DFT results

Formula; Case; Method; Remark; Result
underdense amorphous InGaZnO4 of density 4.75 g/cm³; "O atom (bonded to 1 In, 1 Ga and 1 Zn; 3.60 Å from the defect) at interstitial H (charge -1; as a hydroxyl; nearest metals Zn at 2.6 Å, In at 2.8 Å, In at 2.8 Å, Zn at 2.9 Å and Zn at 3.1 Å)"; LAK on r²SCAN geometries; "such values missed their lab check; a learned potential made the glass; it may ionize in a larger cell; metals trap two of the electrons, and in HSE06 such forms are almost never as stable as charge +1; the sign means little, as η is near 1"; ¹⁷O quadrupolar coupling constant C_Q -4.41 MHz
amorphous oxide of In and Ga in the atomic ratio 3:1; O atom (bonded to 2 In and 1 Ga at 1.84 to 2.17 Å), melt-quench model no. 1, without defects; r²SCAN with semicore states; "such values missed their lab check; a learned potential made the glass"; ¹⁷O quadrupolar coupling constant C_Q 5.01 MHz
In2O3 in the amorphous state; "O atom (bonded to 3 In; 3.85 Å from the defect) at interstitial H (charge +1; as a hydroxyl; nearest metals In at 2.5 Å, In at 2.6 Å, In at 2.7 Å, In at 2.8 Å and In at 3.0 Å)"; HSE06 on r²SCAN geometries; "such values missed their lab check; a learned potential made the glass; the sign means little, as η is near 1"; ¹⁷O quadrupolar coupling constant C_Q 4.43 MHz
amorphous In-Ga-Zn-O (In:Ga:Zn = 2:2:1); "O atom (bonded to 1 In, 2 Ga and 1 Zn; to 1 In and 2 Ga without the defect; 3.22 Å from the defect) at interstitial H (charge +1; as a hydroxyl; nearest metals Ga at 2.2 Å, Ga at 2.5 Å, Ga at 2.7 Å, In at 2.8 Å and Ga at 3.3 Å)"; r2SCAN; "such values missed their lab check; a learned potential made the glass"; "¹⁷O quadrupolar coupling constant C_Q 3.49 MHz; electric field gradient asymmetry parameter 0.86"
amorphous In-Ga-Zn-O (In:Ga:Zn = 4:2:3); O atom (bonded to 2 In and 1 Ga at 1.88 to 2.22 Å), melt-quench model no. 3, without defects; LAK on r²SCAN geometries; "such values missed their lab check; a learned potential made the glass"; ¹⁷O quadrupolar coupling constant C_Q 2.69 MHz
amorphous In-Zn oxide (In:Zn = 1:1); "O atom (bonded to 2 In and 2 Zn; 3.19 Å from the defect) at interstitial H (charge +1; as a hydroxyl; nearest metals In at 2.3 Å, Zn at 2.5 Å, In at 2.6 Å, In at 2.6 Å and In at 2.9 Å)"; HSE06 on r²SCAN geometries; "such values missed their lab check; a learned potential made the glass"; ¹⁷O quadrupolar coupling constant C_Q 1.20 MHz
amorphous In-Ga-Zn-O (In:Ga:Zn = 4:1:1); "O atom (bonded to 4 In; 3.60 Å from the defect) at an O vacancy (charge 0; the missing O was bonded to 1 In and 2 Ga; nearest metals Ga at 1.4 Å, In at 1.9 Å, Ga at 2.0 Å, In at 3.5 Å and In at 3.6 Å)"; LAK on r²SCAN geometries; "such values missed their lab check; a learned potential made the glass; the sign means little, as η is near 1"; ¹⁷O quadrupolar coupling constant C_Q 1.46 MHz